DFT results

## TlFe₂VS₄ in Cm
r2SCAN+rVV10 results
magnetization M: 0.00 Bohr magnetons per atom

## Be₂TcN₃ in Cm
r2SCAN results
magnetization M: 0.00 Bohr magnetons per atom

## LiMnRuBr6 in C2
r2SCAN+U+rVV10 results
magnetization M: 0.00 Bohr magnetons per atom

## NO₃Cl (chlorine nitrate) in P2₁
r2SCAN+D4 results
magnetization M: 0.00 Bohr magnetons per atom

## Pt2B in P63/mmc
PBE results
magnetization M: 0.00 Bohr magnetons per atom

## LaBi₃O₂Se₄ in R3m
HSE06+D3 results
magnetization M: 0.00 Bohr magnetons per atom

## LiLaIrIn4 in P4/mmm
r2SCAN results
magnetization M: 0.00 Bohr magnetons per atom

## CeRh₆Sb in Fm3̄m
PBE results
magnetization M: 0.00 Bohr magnetons per atom

## La₂CoO₂Se₂ in P4₂/nmc
r2SCAN results
magnetization M: 0.00 Bohr magnetons per atom

## Ni3Fe2GeO8 in R3m
r2SCAN results
magnetization M: 0.43 Bohr magnetons per atom

## TbPt3Ge4 in R-3m
r2SCAN results
remark: 4f moments left out
magnetization M: 0.00 Bohr magnetons per atom

## BaS₄O₁₃ in C2/c
r2SCAN results
magnetization M: 0.00 Bohr magnetons per atom

## Ni₂OF₃ in Amm2
r2SCAN+U results
magnetization M: 0.00 Bohr magnetons per atom

## KBaPt₂P₂ in P2₁
PBE results
magnetization M: 0.00 Bohr magnetons per atom

## ordered Ba₀.₅Ca₀.₅F₂ in P4/mmm
r2SCAN results
magnetization M: 0.00 Bohr magnetons per atom

## Sc₃GaO₆ in Pna2₁
HSE06 results
magnetization M: 0.00 Bohr magnetons per atom

## CoCrVO₇ in P1
r2SCAN results
magnetization M: 0.00 Bohr magnetons per atom

## Ti₂Cu in I4/mcm
PBE results
magnetization M: 0.00 Bohr magnetons per atom

## WSi₂N₄ in P6̄m2
r2SCAN results
magnetization M: 0.00 Bohr magnetons per atom

## SrMnO₂ in Cmcm
r2SCAN results
magnetization M: 0.50 Bohr magnetons per atom

## Li₂Pd(CO₃)₂ in P1̄
HSE06 results
magnetization M: 0.00 Bohr magnetons per atom

## RbBa2Ta3O10 in P4/mmm
r2SCAN results
magnetization M: 0.00 Bohr magnetons per atom

## LaTiBO₅ in P3₁
r2SCAN results
magnetization M: 0.00 Bohr magnetons per atom

## YAuZn in Imm2
r2SCAN results
magnetization M: 0.00 Bohr magnetons per atom